Computed values

Task: estimate the r2SCAN-D4/SMD//B3LYP-D4 with no outer waters result for the aqueous conversion of [Cu(SO4)(OH)(H2O)3]⁻ (square pyramidal, doublet, ligand bound by 1 sulfuryl O) to [Cu(SO4)(OH)(H2O)2]⁻ (square planar, doublet, ligand bound by 1 sulfuryl O) (balanced by liquid water; ligand, in any protonation state: sulfate) (remark: not checked against measurements).
Answer: standard Gibbs free energy change at 25 °C 7.2 kJ mol⁻¹

Q: What does LC-ωPBE-D3(BJ)/SMD//B3LYP-D4 with no outer waters give for the aqueous conversion of [Cu(C2H5O7P2)(OH)(H2O)2]²⁻ (square pyramidal, doublet, ligand bound by 2 phosphoryl O, protonated at alcohol O and phosphoryl O) to [Cu(C2H5O7P2)(OH)(H2O)2]²⁻ (square planar, doublet, ligand bound by 1 phosphoryl O, protonated at alcohol O and phosphoryl O) (ligand, in any protonation state: 1-hydroxyethane-1,1-diphosphonate) (remark: not checked against measurements)?
A: The standard Gibbs free energy change at 25 °C is 16.8 kJ mol⁻¹.

Q: What does PBE0-D3(BJ)/SMD//B3LYP-D4 with no outer waters give for the aqueous conversion of [Ti(C6H6NO6)(OH)(H2O)] (distorted octahedral, singlet, ligand bound by 1 amine N and 3 carboxyl O) to [Ti(C6H7NO6)(OH)2] (octahedral, singlet, ligand bound by 1 amine N and 3 carboxyl O, protonated at carboxyl O) (balanced by liquid water; ligand, in any protonation state: nitrilotriacetate) (remark: not checked against measurements)?
A: The standard Gibbs free energy change at 25 °C is 11.7 kJ mol⁻¹.

Task: estimate the r2SCAN-D4/SMD//B3LYP-D4 with no outer waters result for the aqueous conversion of [Sr(C2H3O2)(H2O)8]⁺ (capped square antiprismatic, singlet, ligand bound by 1 carboxyl O) to [Sr(C2H3O2)(H2O)6]⁺ (dodecahedral, singlet, ligand bound by 2 carboxyl O) (balanced by liquid water; ligand, in any protonation state: acetate) (remark: not checked against measurements).
Answer: standard Gibbs free energy change at 25 °C -5.3 kJ mol⁻¹

Task: estimate the r2SCAN-D4/SMD//B3LYP-D4 with no outer waters result for the aqueous conversion of [Co(CH2N5)(OH)(H2O)3] (trigonal bipyramidal, quartet, ligand bound by 1 ring N) to [Co(CH2N5)(OH)(H2O)2] (tetrahedral, quartet, ligand bound by 1 ring N) (balanced by liquid water; ligand, in any protonation state: 5-aminotetrazolate) (remark: not checked against measurements).
Answer: standard Gibbs free energy change at 25 °C 5.4 kJ mol⁻¹

Q: What does ωB97M-V/SMD//B3LYP-D4 with no outer waters give for the aqueous conversion of [Fe(C6H6O7)(H2O)4]⁺ (octahedral, sextet, ligand bound by 1 alcohol O and 1 carboxyl O, protonated at carboxyl O ×2) to [Fe(C6H7O7)(OH)(H2O)4]⁺ (octahedral, sextet, ligand bound by 1 carboxyl O, protonated at alcohol O and carboxyl O ×2) (balanced by liquid water; ligand, in any protonation state: citrate) (remark: not checked against measurements)?
A: The standard Gibbs free energy change at 25 °C is 20.3 kJ mol⁻¹.

Task: estimate the r2SCAN-D4/SMD//B3LYP-D4 with no outer waters result for the aqueous conversion of [PbF2(H2O)] (distorted trigonal pyramidal, singlet) to [PbF2(H2O)2] (seesaw, singlet) (balanced with H2O(l)) (remark: not checked against measurements).
Answer: standard Gibbs free energy change at 25 °C 6.0 kJ mol⁻¹

Task: estimate the r2SCAN-D4/SMD//B3LYP-D4 with no outer waters result for the aqueous conversion of [Hf(CHO2)(OH)3(H2O)2] (distorted octahedral, singlet, ligand bound by 1 carboxyl O) to [Hf(CHO2)(OH)3(H2O)] (octahedral, singlet, ligand bound by 2 carboxyl O) (balanced by liquid water; ligand, in any protonation state: formate) (remark: not checked against measurements).
Answer: standard Gibbs free energy change at 25 °C 15.0 kJ mol⁻¹

Q: What does LC-ωPBE-D3(BJ)/SMD//B3LYP-D4 with no outer waters give for the aqueous conversion of [NbO(O2)(OH)3(H2O)]²⁻ (distorted pentagonal bipyramidal, singlet, ligand bound by 2 O) to [Nb(O2)(OH)5]²⁻ (pentagonal bipyramidal, singlet, ligand bound by 2 O) (balanced by liquid water; ligand, in any protonation state: peroxide) (remark: not checked against measurements)?
A: The standard Gibbs free energy change at 25 °C is 2.9 kJ mol⁻¹.

Task: estimate the LC-ωPBE-D3(BJ)/SMD//B3LYP-D4 with no outer waters result for the aqueous conversion of [Zn(NO2)(H2O)4]⁺ (distorted octahedral, singlet, ligand bound by 2 O) to [Zn(NO2)(H2O)5]⁺ (octahedral, singlet, ligand bound by 1 N) (balanced by liquid water; ligand, in any protonation state: nitrite) (remark: not checked against measurements).
Answer: standard Gibbs free energy change at 25 °C 16.2 kJ mol⁻¹

Q: What does PBE0-D3(BJ)/SMD//B3LYP-D4 with no outer waters give for the aqueous conversion of [Ag(SO4)(H2O)3]⁻ (distorted tetrahedral, singlet, ligand bound by 1 sulfuryl O) to [Ag(SO4)(H2O)]⁻ (linear, singlet, ligand bound by 1 sulfuryl O) (balanced by liquid water; ligand, in any protonation state: sulfate) (remark: not checked against measurements; a structure keeps a stray imaginary mode)?
A: The standard Gibbs free energy change at 25 °C is -2.2 kJ mol⁻¹.

Q: What does ωB97M-V/SMD//B3LYP-D4 with no outer waters give for the aqueous conversion of [Ni(C2H7NO)(H2O)4]²⁺ (octahedral, triplet, ligand bound by 1 alcohol OH and 1 amine N, protonated at coordinated alcohol O) to [Ni(C2H7NO)(H2O)5]²⁺ (octahedral, triplet, ligand bound by 1 amine N, protonated at alcohol O) (balanced by liquid water; ligand, in any protonation state: ethanolamine) (remark: not checked against measurements)?
A: The standard Gibbs free energy change at 25 °C is 19.6 kJ mol⁻¹.

Task: estimate the PBE0-D3(BJ)/SMD//B3LYP-D4 with no outer waters result for the aqueous conversion of [Ce(C2H3O2)(OH)(H2O)5]⁺ (distorted dodecahedral, doublet, ligand bound by 2 carboxyl O) to [Ce(C2H3O2)(OH)(H2O)3]⁺ (pentagonal pyramidal, doublet, ligand bound by 2 carboxyl O) (balanced by liquid water; ligand, in any protonation state: acetate) (remark: not checked against measurements).
Answer: standard Gibbs free energy change at 25 °C -8.8 kJ mol⁻¹

Q: What does ωB97M-V/SMD//B3LYP-D4 with no outer waters give for the aqueous conversion of [TiOF(H2O)4]⁺ (distorted octahedral, singlet) to [TiF(OH)2(H2O)2]⁺ (trigonal bipyramidal, singlet) (balanced with H2O(l)) (remark: not checked against measurements)?
A: The standard Gibbs free energy change at 25 °C is 16.9 kJ mol⁻¹.

Q: What does ωB97M-V/SMD//B3LYP-D4 with 12 explicit outer waters and a learned potential's vibrations give for the aqueous conversion of [Cd(OH)3(H2O)2]⁻ (trigonal bipyramidal, singlet) to [Cd(OH)3(H2O)]⁻ (tetrahedral, singlet) (balanced with H2O(l)) (remark: not checked against measurements; unsure by about 10 kJ/mol)?
A: The standard Gibbs free energy change at 25 °C is 9.0 kJ mol⁻¹.

Task: estimate the ωB97M-V/SMD//B3LYP-D4 with 12 explicit outer waters and a learned potential's vibrations result for the aqueous conversion of C6H8O7 (singlet, protonated at alcohol O and carboxyl O ×3) to C6H8O7 (singlet, closed by a hydrogen bond from an acidic OH to another of its oxygens, protonated at alcohol O and carboxyl O ×3) (ligand, in any protonation state: citrate) (remark: not checked against measurements; unsure by about 10 kJ/mol).
Answer: standard Gibbs free energy change at 25 °C 3.0 kJ mol⁻¹

Q: What does PBE0-D3(BJ)/SMD//B3LYP-D4 with no outer waters give for the aqueous conversion of [Zn(HO2)3(H2O)2]⁻ (trigonal bipyramidal, singlet, ligand bound by 3 O, protonated at O ×3) to [Zn(HO2)2(H2O2)(OH)]⁻ (tetrahedral, singlet, ligand bound by 2 O and 1 OH, protonated at O ×3 and coordinated O) (balanced by liquid water; ligand, in any protonation state: peroxide) (remark: not checked against measurements)?
A: The standard Gibbs free energy change at 25 °C is -10.1 kJ mol⁻¹.

Q: What does r2SCAN-D4/SMD//B3LYP-D4 with no outer waters give for the aqueous conversion of [Hf(NH2O)(OH)3(H2O)2] (distorted pentagonal bipyramidal, singlet, ligand bound by 1 O on N and 1 amine N) to [Hf(NH2O)(OH)3(H2O)] (trigonal prismatic, singlet, ligand bound by 1 O on N and 1 amine N) (balanced by liquid water; ligand, in any protonation state: hydroxylamine) (remark: not checked against measurements)?
A: The standard Gibbs free energy change at 25 °C is 8.0 kJ mol⁻¹.

Task: estimate the LC-ωPBE-D3(BJ)/SMD//B3LYP-D4 with no outer waters result for the aqueous conversion of [Zn(C6H5O7)(H2O)3]⁻ (octahedral, singlet, ligand bound by 1 alcohol OH and 2 carboxyl O, protonated at coordinated alcohol O) to [Zn(C6H5O7)(H2O)4]⁻ (octahedral, singlet, ligand bound by 1 alcohol OH and 1 carboxyl O, protonated at coordinated alcohol O) (balanced by liquid water; ligand, in any protonation state: citrate) (remark: not checked against measurements).
Answer: standard Gibbs free energy change at 25 °C 26.7 kJ mol⁻¹

Q: What does LC-ωPBE-D3(BJ)/SMD//B3LYP-D4 with no outer waters give for the aqueous conversion of [Cu(C2H3O3)(H2O)4]⁺ (octahedral, doublet, ligand bound by 1 alcohol OH and 1 carboxyl O, protonated at coordinated alcohol O) to [Cu(C2H3O3)(H2O)3]⁺ (square pyramidal, doublet, ligand bound by 1 alcohol OH and 1 carboxyl O, protonated at coordinated alcohol O) (balanced by liquid water; ligand, in any protonation state: glycolate) (remark: not checked against measurements)?
A: The standard Gibbs free energy change at 25 °C is -5.7 kJ mol⁻¹.

Q: What does LC-ωPBE-D3(BJ)/SMD//B3LYP-D4 with no outer waters give for the aqueous conversion of [Ru(NO3)2(H2O)4]⁺ (octahedral, doublet, ligand bound by 2 O) to [Ru(NO3)2(H2O)3]⁺ (octahedral, doublet, ligand bound by 3 O) (balanced by liquid water; ligand, in any protonation state: nitrate) (remark: not checked against measurements)?
A: The standard Gibbs free energy change at 25 °C is 22.8 kJ mol⁻¹.

Q: What does PBE0-D3(BJ)/SMD//B3LYP-D4 with no outer waters give for the aqueous conversion of [TiO(HPO4)(H2O)4] (distorted octahedral, singlet, ligand bound by 1 phosphoryl O, protonated at phosphoryl O) to [Ti(H2PO4)(OH)3(H2O)2] (octahedral, singlet, ligand bound by 1 phosphoryl O, protonated at phosphoryl O ×2) (balanced by liquid water; ligand, in any protonation state: phosphate) (remark: not checked against measurements)?
A: The standard Gibbs free energy change at 25 °C is -6.4 kJ mol⁻¹.

Q: What does PBE0-D3(BJ)/SMD//B3LYP-D4 with no outer waters give for the aqueous conversion of [Ba(NH3)(H2O)8]²⁺ (capped square antiprismatic, singlet) to [Ba(NH3)(H2O)6]²⁺ (capped trigonal prismatic, singlet) (balanced with H2O(l)) (remark: not checked against measurements)?
A: The standard Gibbs free energy change at 25 °C is -15.5 kJ mol⁻¹.

Task: estimate the ωB97M-V/SMD//B3LYP-D4 with no outer waters result for the aqueous conversion of [MoO2(C3H4O3)(OH)(H2O)]⁻ (distorted octahedral, singlet, ligand bound by 1 alcohol O and 1 carboxyl O) to [MoO2(C3H5O3)(OH)2]⁻ (octahedral, singlet, ligand bound by 1 alcohol OH and 1 carboxyl O, protonated at coordinated alcohol O) (balanced by liquid water; ligand, in any protonation state: L-lactate) (remark: not checked against measurements).
Answer: standard Gibbs free energy change at 25 °C 28.0 kJ mol⁻¹